[DD-PBE0 on HSE06 geometries] m-HfO2, Co_Hf, charge +2, spin 3/2, about C1 symmetry, nucleus: Hf with 7 O at 2.02 to 2.30 Å, 3.85 Å from the atom with the most spin (remark: hardly checked against measurements for such a metal; a lower, rearranged state exists; the ground state is unsure; the isotropic part lacks core polarization): ¹⁷⁷Hf Fermi contact hyperfine interaction = -8.90 MHz, ¹⁷⁷Hf dipolar HFC A_dip (A∥ = A_iso + 2A_dip) = -0.34 MHz